Calculated properties

a polar o-phase (Pca21) ZrO2 (100) film with 6 layers of metal ions and vacuum on both sides (biaxially strained by +3%, bare surfaces, polar axis [001]) was studied in PBEsol on r2SCAN+rVV10 geometries (remark: not checked against measurements; it may have no barrier to the lower form; only metastable), where its surface formation energy (mean of both faces, relative to the equally strained crystal) equals 1.52 J/m2, its energy above the unstrained bulk P21/c phase equals 576.6 meV per cation and its vacuum-level difference ΔE_vac between the two sides (absolute value) equals 0.17 eV.
a free-standing (001) slab of tetragonal (P42/nmc) Hf0.5Zr0.5O2 with 6 cation layers (indexing cell: 3.6 × 3.6 × 5.2 Å, cation order: alternating Hf/Zr planes, biaxial strain: -1.5%, adsorbates: none) was studied in r2SCAN+rVV10 (remark: not checked against measurements), where its surface formation energy (mean of both faces, relative to the equally strained crystal) equals 1.68 J/m2, its energy above the unstrained bulk P21/c phase equals 557.5 meV per cation, its ΔE_bulk of the parent crystal at the same strain vs. the strain-free m-phase (P21/c) equals 123.8 meV per cation and its vacuum-level difference ΔE_vac between the two sides (absolute value) equals 0.00 eV.
Within r2SCAN+rVV10, an m-HfO2 (111) slab in vacuum (P21/c, 5 cation layers) (biaxial strain ε = +3%, bare surfaces) (remark: not checked against measurements) is found to have a surface formation energy (mean of both faces, relative to the equally strained crystal) of 1.82 J/m2, an energy above the unstrained bulk P21/c phase of 649.2 meV per cation, a ΔE_bulk of the parent crystal at the same strain vs. the strain-free m-phase (P21/c) of 63.8 meV per cation and a vacuum-level difference ΔE_vac between the two sides (absolute value) of 0.00 eV.